r2SCAN run on BeAl2O4 in #62 finished: phonon thermal conductivity κ_ph in the direction where it is highest, from the Boltzmann equation with r2SCAN at room temperature = 34.45 W/(m K)
r²SCAN+rVV10 run on CdSbP in #5 finished: phonon thermal conductivity κ_ph in the direction where it is highest, from the Boltzmann equation with r2SCAN at room temperature = 3.31 W/(m K)
r²SCAN+rVV10 run on Ba2ZnP2 in #72 finished: phonon thermal conductivity κ_ph in the direction where it is highest, from the Boltzmann equation with r2SCAN at room temperature = 2.62 W/(m K)
r2SCAN run on Si2BP in I-42d finished: phonon thermal conductivity κ_ph in the direction where it is highest, from the Boltzmann equation with r2SCAN at room temperature = 164.79 W/(m K)
r2SCAN run on K2PdP2 in #63 finished: phonon thermal conductivity κ_ph in the direction where it is highest, from the Boltzmann equation with r2SCAN at room temperature = 1.45 W/(m K)
r2SCAN run on Mg2Ge3O8 in #12 finished: phonon thermal conductivity κ_ph in the direction where it is highest, from the Boltzmann equation with r2SCAN at room temperature = 24.61 W/(m K)
r²SCAN+rVV10 run on zinc-blende MgSe in #216 finished: phonon thermal conductivity κ_ph in the direction where it is highest, from the Boltzmann equation with r2SCAN at room temperature = 25.40 W/(m K)
r2SCAN run on Y2WO6 in P2/c finished: phonon thermal conductivity κ_ph in the direction where it is highest, from the Boltzmann equation with r2SCAN at room temperature = 5.70 W/(m K)
r2SCAN run on ZnGaAsS in #160 finished: phonon thermal conductivity κ_ph in the direction where it is highest, from the Boltzmann equation with r2SCAN at room temperature = 20.40 W/(m K), κ_L(isotopically pure)/κ_L(natural) − 1 (r2SCAN, 300 K) = 2.8 %
r²SCAN+rVV10 run on CsLuCdTe3 in #63 finished: phonon thermal conductivity κ_ph in the direction where it is highest, from the Boltzmann equation with r2SCAN at room temperature = 1.65 W/(m K)
r2SCAN run on CuZn2AlTe4 in #121 finished: phonon thermal conductivity κ_ph in the direction where it is highest, from the Boltzmann equation with r2SCAN at room temperature = 11.34 W/(m K)
r2SCAN run on Na3CuO2 in #72, temperature: 300 finished: phonon thermal conductivity κ_ph in the direction where it is highest, from the Boltzmann equation with r2SCAN at room temperature = 4.26 W/(m K), Tr(κ_L)/3 of the isotopically pure material at room temperature (BTE, r2SCAN functional) = 3.85 W/(m K), τ_4ph⁻¹/τ_tot⁻¹ for heat-carrying modes (r2SCAN-BTE, T = 300 K) = 9.8 %, MFP below which phonons contribute 50% of κ_lat at room temperature (r²SCAN, BTE) = 17.7 nm, κ_L along a at room temperature (BTE, r2SCAN) = 4.26 W/(m K), κ_lat,b (300 K, BTE, r2SCAN) = 3.55 W/(m K)
r²SCAN+rVV10 run on ZrGe2O6 in P42/mnm, temperature: 300 finished: phonon thermal conductivity κ_ph in the direction where it is highest, from the Boltzmann equation with r2SCAN at room temperature = 11.06 W/(m K), Tr(κ_L)/3 of the isotopically pure material at room temperature (BTE, r2SCAN functional) = 9.98 W/(m K), τ_4ph⁻¹/τ_tot⁻¹ for heat-carrying modes (r2SCAN-BTE, T = 300 K) = 5.0 %, MFP below which phonons contribute 50% of κ_lat at room temperature (r²SCAN, BTE) = 14.2 nm, κ_L along a at room temperature (BTE, r2SCAN) = 9.10 W/(m K), κ_lat,b (300 K, BTE, r2SCAN) = 9.10 W/(m K)
r²SCAN+rVV10 run on WSeS in #164 finished: phonon thermal conductivity κ_ph in the direction where it is highest, from the Boltzmann equation with r2SCAN at room temperature = 81.39 W/(m K)
r²SCAN+rVV10 run on GdSbTe3 in #62, temperature: 300 (remark: without scattering by spins) finished: phonon thermal conductivity κ_ph in the direction where it is highest, from the Boltzmann equation with r2SCAN at room temperature = 1.75 W/(m K), Tr(κ_L)/3 of the isotopically pure material at room temperature (BTE, r2SCAN functional) = 1.14 W/(m K), κ_L along a at room temperature (BTE, r2SCAN) = 0.68 W/(m K), κ_lat,b (300 K, BTE, r2SCAN) = 1.75 W/(m K), lattice thermal conductivity along [001] at room temperature obtained by solving the BTE with r2SCAN force constants = 0.96 W/(m K)
r2SCAN run on La2SnO5 in Pnma, temperature: 300 finished: phonon thermal conductivity κ_ph in the direction where it is highest, from the Boltzmann equation with r2SCAN at room temperature = 7.10 W/(m K), Tr(κ_L)/3 of the isotopically pure material at room temperature (BTE, r2SCAN functional) = 4.63 W/(m K), τ_4ph⁻¹/τ_tot⁻¹ for heat-carrying modes (r2SCAN-BTE, T = 300 K) = 10.1 %, MFP below which phonons contribute 50% of κ_lat at room temperature (r²SCAN, BTE) = 61.8 nm, κ_L along a at room temperature (BTE, r2SCAN) = 3.60 W/(m K), κ_lat,b (300 K, BTE, r2SCAN) = 7.10 W/(m K)